Crystal  Symmetry  Case  Method  Remark  Result
WCrMn₄  #216  Ni_Cr, 1 in 4  PBEsol+DMFT  -  max. long-lived d moment (PM state) 0.845 Bohr magnetons; largest instantaneous d-shell magnetic moment 2.279 Bohr magnetons
BaFeN₃  #2  V_N× (site 1 of 3), 30-atom cell  PBEsol+DMFT  -  max. long-lived d moment (PM state) 1.119 Bohr magnetons; largest instantaneous d-shell magnetic moment 2.067 Bohr magnetons
Nb₂SnTe₆  #12  -  PBEsol+DMFT  -  max. long-lived d moment (PM state) 0.163 Bohr magnetons; largest instantaneous d-shell magnetic moment 1.756 Bohr magnetons; quasiparticle mass enhancement 1.100
CoC₁₄N₂H₁₈O₅  #6  P_O (site 1 of 5), 1 in 5  PBEsol+DMFT  -  max. long-lived d moment (PM state) 2.222 Bohr magnetons; largest instantaneous d-shell magnetic moment 2.395 Bohr magnetons
Mn₄PAs₃  #6  -  PBEsol+DMFT  -  max. long-lived d moment (PM state) 1.449 Bohr magnetons; largest instantaneous d-shell magnetic moment 2.325 Bohr magnetons
MnCo₃Ga₂  #123  -  PBEsol+DMFT  -  max. long-lived d moment (PM state) 3.258 Bohr magnetons; largest instantaneous d-shell magnetic moment 3.479 Bohr magnetons
Ba₃ScNb₂O₉  #164  La_Ba (site 2 of 2), 1 in 6  PBEsol+DMFT  -  max. long-lived d moment (PM state) 0.314 Bohr magnetons; largest instantaneous d-shell magnetic moment 1.468 Bohr magnetons
L12 Fe₃Ga  #221  -  PBEsol+DMFT  -  max. long-lived d moment (PM state) 1.650 Bohr magnetons; largest instantaneous d-shell magnetic moment 2.255 Bohr magnetons
La₆Ni₂In₂SbS₁₃  #143  -  PBEsol+DMFT  not the ground state  max. long-lived d moment (PM state) 0.719 Bohr magnetons; largest instantaneous d-shell magnetic moment 1.003 Bohr magnetons
BaNb₅O₈  #83  V_Nb× (4-fold site), 28-atom cell  PBEsol+DMFT  -  max. long-lived d moment (PM state) 0.065 Bohr magnetons; largest instantaneous d-shell magnetic moment 1.547 Bohr magnetons
Hf₃Rh₄In  #166  -  PBEsol+DMFT  -  max. long-lived d moment (PM state) 0.081 Bohr magnetons; largest instantaneous d-shell magnetic moment 1.233 Bohr magnetons
Sc6Ru3Ir2  Immm  -  PBEsol+DMFT  -  max. long-lived d moment (PM state) 0.072 Bohr magnetons; largest instantaneous d-shell magnetic moment 1.417 Bohr magnetons; quasiparticle mass enhancement 1.033
NiTeO₄  #14  S_O (next to 2 Ni and 1 Te), 1 in 24  PBEsol+DMFT  -  max. long-lived d moment (PM state) 1.871 Bohr magnetons; largest instantaneous d-shell magnetic moment 1.910 Bohr magnetons
SrCaCo₄N₄  #97  -  PBEsol+DMFT  -  max. long-lived d moment (PM state) 0.094 Bohr magnetons; largest instantaneous d-shell magnetic moment 1.502 Bohr magnetons; quasiparticle mass enhancement 1.353
V₁₅Rh  #221  v_V× (site 1 of 4), 32-atom cell  PBEsol+DMFT  -  max. long-lived d moment (PM state) 0.360 Bohr magnetons; largest instantaneous d-shell magnetic moment 1.957 Bohr magnetons
HfNb₂AlC₂  #194  Cr_Nb, 25% Cr  PBEsol+DMFT  -  max. long-lived d moment (PM state) 1.605 Bohr magnetons; largest instantaneous d-shell magnetic moment 2.437 Bohr magnetons
InGa3V4O16  C2  -  PBEsol+DMFT  -  max. long-lived d moment (PM state) 0.057 Bohr magnetons; largest instantaneous d-shell magnetic moment 1.452 Bohr magnetons
Fe₄RhPt  #216  Rh_Pt×, 24-atom cell  PBEsol+DMFT  -  max. long-lived d moment (PM state) 2.045 Bohr magnetons; largest instantaneous d-shell magnetic moment 2.499 Bohr magnetons
NbCrP  #189  -  PBEsol+DMFT  -  max. long-lived d moment (PM state) 0.416 Bohr magnetons; largest instantaneous d-shell magnetic moment 1.970 Bohr magnetons; quasiparticle mass enhancement 1.352
FeCoSb₄  #10  (110) facet, 11.2 Å film  PBEsol+DMFT  -  max. long-lived d moment (PM state) 0.870 Bohr magnetons; largest instantaneous d-shell magnetic moment 1.883 Bohr magnetons; quasiparticle mass enhancement 1.609
MgSc₃S  #221  Mn_Mg, 1 in 8  PBEsol+DMFT  -  max. long-lived d moment (PM state) 3.913 Bohr magnetons; largest instantaneous d-shell magnetic moment 4.005 Bohr magnetons
L12 MnPt₃  -  Pd_Mn, 1 in 8  PBEsol+DMFT  -  max. long-lived d moment (PM state) 3.968 Bohr magnetons; largest instantaneous d-shell magnetic moment 4.070 Bohr magnetons
TiV₂  -  slab model of the (110) surface, about 9 Å thick, with Sc for the outermost Ti  PBEsol+DMFT  -  max. long-lived d moment (PM state) 0.537 Bohr magnetons; largest instantaneous d-shell magnetic moment 2.035 Bohr magnetons; quasiparticle mass enhancement 1.358
Nb₃N₂  #167  (101̄1) facet, 4.3 Å film  PBEsol+DMFT  -  max. long-lived d moment (PM state) 0.053 Bohr magnetons; largest instantaneous d-shell magnetic moment 1.662 Bohr magnetons; quasiparticle mass enhancement 1.089
FeRh₂S₄  #141  Ni_Fe, 1 in 4  PBEsol+DMFT  -  max. long-lived d moment (PM state) 0.887 Bohr magnetons; largest instantaneous d-shell magnetic moment 1.993 Bohr magnetons
TiIrGa5  P4/mmm  Si substituting for Ga (11-fold site), 20% Si  PBEsol+DMFT  -  max. long-lived d moment (PM state) 0.219 Bohr magnetons; largest instantaneous d-shell magnetic moment 1.654 Bohr magnetons
manganese  #223  -  PBEsol+DMFT  -  max. long-lived d moment (PM state) 0.603 Bohr magnetons; largest instantaneous d-shell magnetic moment 2.091 Bohr magnetons; quasiparticle mass enhancement 1.740
2H-YCuO2  P63/mmc  Ni substituting for Cu, 1 in 8  PBEsol+DMFT  -  max. long-lived d moment (PM state) 1.027 Bohr magnetons; largest instantaneous d-shell magnetic moment 1.158 Bohr magnetons
PtN2O2  R-3m  Ni substituting for Pt, 1 in 7  PBEsol+DMFT  -  max. long-lived d moment (PM state) 0.632 Bohr magnetons; largest instantaneous d-shell magnetic moment 1.304 Bohr magnetons
Ni₇Si  #225  V_Si×, 32-atom cell  PBEsol+DMFT  -  max. long-lived d moment (PM state) 0.249 Bohr magnetons; largest instantaneous d-shell magnetic moment 1.044 Bohr magnetons
MnRh₂Ga  #225  Cu_Mn, 1 in 8  PBEsol+DMFT  -  max. long-lived d moment (PM state) 3.933 Bohr magnetons; largest instantaneous d-shell magnetic moment 4.045 Bohr magnetons
MgZr₃Co₂  #123  -  PBEsol+DMFT  -  max. long-lived d moment (PM state) 0.462 Bohr magnetons; largest instantaneous d-shell magnetic moment 1.490 Bohr magnetons; quasiparticle mass enhancement 1.428